Within r2SCAN+rVV10//rev-vdW-DF2, the reaction HI* → H* + I* on Ru(0001) precovered with 0.6 cymene per nm² (1.59 nm² cell, cymene: p-cymene) (remark: the same calculation in rev-vdW-DF2 missed its lab check on clean surfaces' barriers; the path may rise further; only an estimate, as no saddle converged) is found to have a reverse activation barrier from the separately adsorbed products of 2.66 eV.